Calculated properties

At the HSE06 on r2SCAN geometries level, an O atom (neighbours Ga at 1.86 Å (which has 4 O), Zn at 1.96 Å (4 O), Zn at 2.00 Å (4 O), Zn at 2.24 Å (4 O); 2.81 Å from the defect) at interstitial H (charge -1; as H on metal; nearest metals Zn at 1.6 Å, Ga at 2.0 Å, Zn at 3.0 Å, Zn at 3.1 Å and In at 3.2 Å) in amorphous InGaZnO4 of low density (5.53 g/cm³) (remark: such values missed their lab check; a learned potential made the glass; usually not the lowest form at this charge) shows a NQCC C_Q for ¹⁷O of -2.58 MHz and a quadrupole asymmetry parameter η of 0.57. According to HSE06 at r2SCAN's lattice, Al on Si's site next to Ge on Si's site in alpha-quartz SiO2 [P3221] (charge -1, C1 symmetry, local vibrational mode: the only one, mostly of atoms other than the defect's Al, in a phonon gap) (remark: its lab check passed, but had no case like this) has a harmonic wavenumber ν̃ of 974 cm⁻¹.